{"formula": "As2Ga3InSb2", "sg": "Pmm2, no. 25", "case": "neutral vacancy on the Ga sublattice (site 1 of 2), simulation box of 32 atoms", "xc": "DFT-r2SCAN", "D(E) averaged from about 0.4 eV below to about 0.4 eV above EF [states/eV per atom]": 0.275}
{"formula": "AlCaGa2Pd4", "sg": "R-3m, no. 166", "case": "neutral vacancy on the Pd sublattice (14-fold site), simulation box of 32 atoms", "xc": "r2SCAN-L", "D(E) averaged from about 0.4 eV below to about 0.4 eV above EF [states/eV per atom]": 0.372}
{"formula": "GaHfRh2", "sg": "P4/mmm, no. 123", "xc": "HSE12s", "D(E) averaged from about 0.4 eV below to about 0.4 eV above EF [states/eV per atom]": 0.333}
{"formula": "Ge3LaRu", "sg": "I4mm, no. 107", "xc": "DFT-PBEsol", "D(E) averaged from about 0.4 eV below to about 0.4 eV above EF [states/eV per atom]": 0.392}
{"formula": "BiPdPt8Sc2", "sg": "I4/mmm, no. 139", "case": "far configuration", "xc": "HISS", "D(E) averaged from about 0.4 eV below to about 0.4 eV above EF [states/eV per atom]": 0.380}
{"formula": "HfRhScZn", "sg": "P4mm, no. 99", "case": "Li at the Zn position, 1/8 substitution", "xc": "DFT-r2SCAN", "D(E) averaged from about 0.4 eV below to about 0.4 eV above EF [states/eV per atom]": 0.651}
{"formula": "B4Co9P2Pd", "sg": "C2/m, no. 12", "case": "far configuration", "xc": "SOGGA", "D(E) averaged from about 0.4 eV below to about 0.4 eV above EF [states/eV per atom]": 0.972, "spin polarization P close to the Fermi level [%]": -18.57, "total spin moment per cell [Bohr magnetons]": 5.781, "maximum site-projected spin moment [Bohr magnetons]": 0.453}
{"formula": "C5TiZr4", "sg": "C2/m, no. 12", "case": "Hf at the Zr position (site 1 of 2), 1/12 substitution", "xc": "HSE12s", "D(E) averaged from about 0.4 eV below to about 0.4 eV above EF [states/eV per atom]": 0.111}
{"formula": "L21 Co2FeGa", "case": "Hf at the Ga position, Hf doping level: 25%", "xc": "DFT-HSE06", "D(E) averaged from about 0.4 eV below to about 0.4 eV above EF [states/eV per atom]": 0.322, "spin polarization P close to the Fermi level [%]": -28.79, "total spin moment per cell [Bohr magnetons]": 21.7, "maximum site-projected spin moment [Bohr magnetons]": 3.250}
{"formula": "HfNTi", "sg": "P3m1, no. 156", "case": "S at the N position, 1/9 substitution", "xc": "DFT-PBEsol", "D(E) averaged from about 0.4 eV below to about 0.4 eV above EF [states/eV per atom]": 0.701}
{"formula": "Bi2ClO4Yb", "sg": "P4/mmm, no. 123", "case": "neutral vacancy on the Yb sublattice, simulation box of 32 atoms", "xc": "TPSS", "D(E) averaged from about 0.4 eV below to about 0.4 eV above EF [states/eV per atom]": 0.626}
{"formula": "CuZnBi", "sg": "F-43m", "case": "neutral Cu vacancy, 24-atom cell", "xc": "DFT-r2SCAN", "D(E) averaged from about 0.4 eV below to about 0.4 eV above EF [states/eV per atom]": 0.318}
{"formula": "C40 TaSi2", "sg": "P6422", "case": "Li substituting for Si, 16.7% Li", "xc": "DFT-HSE06", "D(E) averaged from about 0.4 eV below to about 0.4 eV above EF [states/eV per atom]": 0.385}
{"formula": "B2NbV", "sg": "I41md, no. 109", "xc": "DFT (LDA)", "D(E) averaged from about 0.4 eV below to about 0.4 eV above EF [states/eV per atom]": 0.333}
{"formula": "Ba2CuO6Po", "sg": "Fm-3m, no. 225", "xc": "DFT-r2SCAN", "D(E) averaged from about 0.4 eV below to about 0.4 eV above EF [states/eV per atom]": 0.257}
{"formula": "MoPd6Zn", "sg": "P4/mmm, no. 123", "case": "neutral Mo-on-Zn antisite defect, simulation box of 32 atoms", "xc": "DFT-PBEsol", "D(E) averaged from about 0.4 eV below to about 0.4 eV above EF [states/eV per atom]": 0.802}
{"formula": "MoReSn2S8", "sg": "P-6m2", "case": "W substituting for Mo, 1 in 4", "xc": "DFT (LDA)", "remark": "doubtful: the cells may differ in a second way, such as a distortion that only some of them made, so their differences needn't come from the stated change", "D(E) averaged from about 0.4 eV below to about 0.4 eV above EF [states/eV per atom]": 0.218}
{"formula": "Ca3MgN", "sg": "Pm-3m", "xc": "DFT-PBEsol", "D(E) averaged from about 0.4 eV below to about 0.4 eV above EF [states/eV per atom]": 0.690}
{"formula": "Zr2CoZn", "sg": "P4/mmm", "case": "neutral Zn-on-Co antisite, 32-atom cell", "xc": "DFT-PBEsol", "D(E) averaged from about 0.4 eV below to about 0.4 eV above EF [states/eV per atom]": 0.752, "spin polarization P close to the Fermi level [%]": 3.30, "total spin moment per cell [Bohr magnetons]": 1.398, "maximum site-projected spin moment [Bohr magnetons]": 0.983}
{"formula": "AlGa3P2Sb2", "sg": "R3m, no. 160", "case": "Cd at the Ga position (site 1 of 3), 1/12 substitution", "xc": "DFT-r2SCAN", "D(E) averaged from about 0.4 eV below to about 0.4 eV above EF [states/eV per atom]": 0.113}
{"formula": "Sc8SeSi3Te4", "sg": "R-3m, no. 166", "case": "neutral Te-on-Si antisite defect, simulation box of 32 atoms", "xc": "DFT-PBEsol", "D(E) averaged from about 0.4 eV below to about 0.4 eV above EF [states/eV per atom]": 0.404}
{"formula": "Ca2Ga2Sr", "sg": "P4/mbm, no. 127", "case": "neutral vacancy on the Ga sublattice, simulation box of 30 atoms", "xc": "DFT-PBEsol", "D(E) averaged from about 0.4 eV below to about 0.4 eV above EF [states/eV per atom]": 0.828}
{"formula": "Nb2PtAl3", "sg": "P63/mmc", "xc": "DFT-r2SCAN", "D(E) averaged from about 0.4 eV below to about 0.4 eV above EF [states/eV per atom]": 0.376}
{"formula": "YCo2AlC", "sg": "Cmcm", "case": "Rh substituting for Co, 1 in 12", "xc": "DFT-r2SCAN", "D(E) averaged from about 0.4 eV below to about 0.4 eV above EF [states/eV per atom]": 0.554}